Computed values

compound, space group, case, functional, result, measured
trigonal SnCSi, #156, -, PET-MAD-S 1.6 (machine-learned potential), heat of formation 0.48 eV per atom, -
SnO, -, "sheet, +1.2% uniaxial strain along a shortest lattice vector", PET-OMAD-S (machine-learned potential), total energy per atom referenced to zero strain -0.013 meV atom⁻¹; uniaxial membrane stress (negative in compression) -0.013 N/m, -
wurtzite aluminum nitride, #186, "ε_[112̄0] = +2%, uniaxial", GW (G0W0 from PBE), computed E_gap 5.33 eV, "unstrained AlN (2H, P63mc): band gap 6.2 eV (300 K)"
wurtzite ZnO, P63mc, "+1.5% uniaxial strain along [11-20], other dimensions held", PBEsol, minimum optical phonon frequency ω_min at the Γ point (imaginary modes negative) 90.25 cm-1, -